DFT results

Crystal  Case  Method  Remark  Zn 1s XPS binding energy shift (initial-state approximation) referenced to the mean of all Zn sites in the defect-free film [eV]  Initial-state Zn 1s core-level binding energy shift relative to the same atom in the defect-free structure [eV]
a-In–Ga–Zn–O with cation ratio In:Ga:Zn = 1:4:1  Zn atom (bonded to 3 O and 1 H; to 4 O without the defect; 1.92 Å from the defect) at an O vacancy holding one H (charge -1; as H on metal; the missing O was bonded to 1 In, 2 Ga and 1 Zn; nearest metals Zn at 2.1 Å, In at 2.2 Å, Ga at 2.2 Å, Ga at 2.8 Å and Zn at 3.1 Å)  r2SCAN  not checked against measurements; a learned potential made the glass; it may ionize in a larger cell; metals trap two of the electrons, and in HSE06 such forms are almost never as stable as charge +1; without the cell's charged background, about 0.2 eV higher per unit of positive charge; with the core hole its sign may differ  0.17  0.56